When a free-standing (111) film of 5 cation layers cut from polar orthorhombic (Pca21) Hf0.5Zr0.5O2 (polar axis c, Hf and Zr in alternate planes, with 3 NH3 taken up on each face per 45 Å² cell) is calculated with r2SCAN+rVV10 (remark: not checked against measurements; sensitive to the arrangement of H), the vacuum level of the positively polarized surface relative to the negatively polarized surface is -1.34 eV and the ionisation energy change ΔIE from the bare film (bulk band-edge reference, two-face average) is -2.71 eV.